Simulation summary

TlHgPF6 (space group #8)
functional: r2SCAN+rVV10
electron effective mass: 0.61 m0

Ca2GeSe4 (space group Pnma)
functional: r2SCAN+rVV10
electron effective mass: 1.00 m0

NaTlFe2I8 (space group #12)
functional: r2SCAN+U+rVV10
electron effective mass: 20.00 m0

RbK2LaF6 (space group R3)
functional: r2SCAN meta-GGA
electron effective mass: 0.63 m0

Pb5(PO4)3Cl (space group P63/m)
functional: r2SCAN meta-GGA
electron effective mass: 0.69 m0

RhTeCl (space group #12)
functional: r2SCAN+rVV10
electron effective mass: 0.54 m0

K4La3CeS8 (space group R-3m)
functional: r2SCAN+rVV10
electron effective mass: 1.70 m0

Sr3BN3 (space group #123)
functional: r2SCAN meta-GGA
electron effective mass: 0.34 m0